Simulation summary

## uncharged aqueous species [Ta(CH4N2O)(OH)5], octahedral, singlet, ligand bound by 1 carbonyl O; ligand, in any protonation state: urea
ωB97M-V/SMD//B3LYP-D4 with no outer waters results
intrinsic atomic orbital charge on Ta: 1.98 e
intrinsic atomic orbital charge on the urea ligand: 0.21 e
mean intrinsic atomic orbital charge per hydroxide ligand: -0.44 e
intrinsic atomic orbital charge on the most positive H: 0.411 e

## rutile TiO2 with 1 Ti replaced by Al and 1 interstitial hydrogen in a supercell of 8 formula units, (101) film with in-plane lattice fixed to RuO2, most favorable arrangement found, P1 symmetry, in the ideal rutile frame, one domain, fixed-cell response at 0 K
DFT (LDA) results
remark: the same calculation in r2SCAN+rVV10 missed its lab check; for one orientation of the dopants; undoped rutile TiO2 comes out much too soft
mean static permittivity: 98.2
static permittivity normal to the film: 115
static permittivity along a: 112
static permittivity along b: 72.8
static permittivity along c: 110

## gaseous CuS⁺, triplet, cation of: copper monosulfide
ωB97M-V//ωB97X-D3(BJ) results
remark: the singlet is spin-contaminated, so the true gap is probably about twice this
electronic energy of the singlet relative to the triplet: 0.42 eV

## gaseous RhF4, name: rhodium tetrafluoride
r2SCAN-D4//ωB97X-D3(BJ) results
electronic energy of the doublet relative to the quartet: 0.97 eV

## gas-phase dissociative electron attachment e⁻ + AlMe(dmae) → AlMe + dmae⁻, dmae: 2-dimethylaminoethoxo
PBE0-D3(BJ)//ωB97X-D3(BJ) results
remark: not checked against measurements
thermochemical threshold energy at 0 K: 2.39 eV

## dissociative electron attachment to gas-phase GeHFCl yielding F⁻ and GeHCl
B2GP-PLYP-D3(BJ)//ωB97X-D3(BJ) results
remark: not checked against measurements
thermochemical threshold energy at 0 K: 0.47 eV

## isolated Al2O3(100) slab of 6 cation layers built from the θ phase (C2/m), indexing cell 11.8 × 2.9 × 5.6 Å, biaxial strain: +2%, adsorbates: none
HSE06 on r2SCAN+rVV10 geometries results
remark: not checked against measurements
surface energy (mean of both faces, relative to the equally strained crystal): 0.77 J/m2
energy relative to the bulk α (corundum, R-3c) phase without strain: 197.6 meV per cation
energy of the equally strained crystal that it was cut from relative to the bulk α (corundum, R-3c) phase without strain: 61.6 meV per cation
magnitude of the difference between its faces' vacuum levels: 0.00 eV

## CoSi2(111) without adsorbates, its outer trilayer consisting of one Co plane between two Si planes, O atom (bonded to C; O-C 1.14 Å) of intact adsorbed CoCp(CO)2, θ = 0.91 nm⁻²
RPBE ΔSCF on r2SCAN+rVV10 geometries results
remark: its lab check passed, but had no case like this; partly dissociated, with a bond stretched by over 18%
core-level O 1s binding energy (from the Fermi level, calibrated to one measured line): 532.89 eV

## hexafluorobutadiene adsorbed on bare NiAl(110), non-dissociative adsorption, θ = 1.08 nm⁻²
r2SCAN+rVV10 results
remark: at best metastable, as a reacted form is lower in r2SCAN+rVV10
net Bader charge on the adsorbate: -0.10 e
work function change on adsorption: -0.29 eV

## gas-phase ion-pair formation e⁻ + Hacac → CH3C(O)CHC(CH2)OH⁺ (rearranged) + H⁻ + e⁻, parent molecule: acetylacetone (enol)
B2GP-PLYP-D3(BJ)//ωB97X-D3(BJ) results
remark: not checked against measurements
thermochemical threshold energy at 0 K: 11.85 eV

## gas-phase silylation TiCpCl3 + SiH4 → Ti(SiH3)Cl3 + CpH
transition-state theory with Eckart tunneling on r2SCAN-D4//ωB97X-D3(BJ) results
remark: not checked against measurements
log10 of the rate constant in cm³ molecule⁻¹ s⁻¹ (100 °C, high-pressure limit): -48.1
log10 of the rate constant in cm³ molecule⁻¹ s⁻¹ (200 °C, high-pressure limit): -40.9
log10 of the rate constant in cm³ molecule⁻¹ s⁻¹ (300 °C, high-pressure limit): -36.1
log10 of the rate constant in cm³ molecule⁻¹ s⁻¹ (400 °C, high-pressure limit): -32.7

## substitutional C at the B site with an adjacent H adatom in a freestanding h-BN monolayer
DFT-HSE06 results
remark: one charge is never the lowest in HSE06 (negative U); the conduction band edge is a weakly bound state; such values missed their lab check
transition level below conduction band (+1/0): 6.25 eV